## BaRuO4F (space group P-1, no. 2)
DFT-HSE06 results
calculated minimum direct energy gap: 1.87 eV

## ML Bi2Te3/V(100) interface
r²SCAN+rVV10 with HSE06 band edges results
remark: the sheet didn't stay whole; this method failed a lab check: a barrier's change between two contacts, against spectra
n-type Schottky barrier: -0.634 eV
p-type Schottky barrier: 1.072 eV

## La4IrSn2 (space group C2/m, no. 12), 193Ir Mössbauer spectrum
DFT-r2SCAN results
iridium quadrupole splitting Δ: 7.17 mm/s
main component Vzz of the EFG tensor at Ir: 46.1 ×10²¹ V/m²
(Vxx − Vyy)/Vzz at the Ir site: 0.22

## MgB2C2 (space group Cmce, no. 64), C self-interstitial
DFT-HSE06 results
(+/0) charge transition level above the VBM: 0.20 eV
(+/0) charge transition level below the CBM: 1.69 eV
(0/-) charge transition level above the VBM: 0.59 eV
(0/-) charge transition level below the CBM: 1.31 eV
(-/2-) charge transition level above the VBM: 1.03 eV
(-/2-) charge transition level below the CBM: 0.86 eV

## Cu3Mo2O9 (space group P-1, no. 2), 300 K
DFT-r2SCAN results
a-axis phonon thermal conductivity κph: 1.5 W/(m K)
κ_lat (b axis): 0.76 W/(m K)
lattice part of the thermal conductivity along c: 1.5 W/(m K)

## La2CuSn (space group P21/m, no. 11)
DFT-r2SCAN results
Curie temperature (Tc): 115 K
paramagnetic Curie–Weiss temperature: 219 K

## amorphous Fe61B29Ti10
DFT-r2SCAN results
remark: a learned potential made the glass; the density missed its lab check
mean coordination by solid-angle shells: 11.820
mean bond length by solid-angle shells: 2.446 Å

## SrCa2F7 (space group C2/m, no. 12)
r²SCAN shifted to the HSE06 gap results
Abbe number Vd: 2.8

## Sr2Ni3IrAs4 (space group P-4m2, no. 115)
DFT-r2SCAN results
main component Vzz of the EFG tensor at Ir: -8.25 ×10²¹ V/m²
(Vxx − Vyy)/Vzz at the Ir site: 0.00

## La3Mg3Ir2Au (space group P-62m), 197Au Mössbauer spectrum
DFT-r2SCAN results
gold quadrupole splitting Δ: 1.32 mm/s
main component Vzz of the EFG tensor at Au: 12.4 ×10²¹ V/m²
(Vxx − Vyy)/Vzz at the Au site: 0.00

## B-Ta2O5 (space group C2/c), Re on Ta's site
r²SCAN with HSE06 band edges results
(-/2-) charge transition level above the VBM: 4.24 eV
(-/2-) charge transition level below the CBM: 0.45 eV
(2-/3-) charge transition level above the VBM: 4.43 eV
(2-/3-) charge transition level below the CBM: 0.26 eV

## Mg6Pt2Au (space group P-3m1, no. 164)
DFT-r2SCAN results
main component Vzz of the EFG tensor at Au: 4.25 ×10²¹ V/m²
(Vxx − Vyy)/Vzz at the Au site: 0.00
magnitude of the Au quadrupole coupling constant: 56.2 MHz
highest-frequency Au NQR line: 28.1 MHz

## Mn2Pt3Cu (space group Pmmm, no. 47)
r²SCAN with spin–orbit coupling results
local orbital moment on Mn for spin quantisation along the c axis: 0.028 μ_B
orbital magnetic moment of manganese with spins along the a axis: 0.024 μ_B

## LaBiV2O8 (space group I-4m2, no. 119)
DFT-r2SCAN results
remark: signs depend on the cell's orientation
frequency-doubling coefficient d31: -0.14 pm/V

## BaAu2SnSe3S (space group P1, no. 1)
r²SCAN+rVV10 results
u_rms(Ba) along a at 298 K: 0.167 Å
rms vibrational amplitude of Ba in the b direction at 298 K: 0.142 Å
Ba c-axis RMS displacement at 298 K: 0.145 Å
u_rms(Au) along a at 298 K: 0.143 Å
rms vibrational amplitude of Au in the b direction at 298 K: 0.145 Å
Au c-axis RMS displacement at 298 K: 0.145 Å

## chromium germanium carbide MAX phase (space group P63/mmc, no. 194)
DFT-r2SCAN results
CIE a*: 2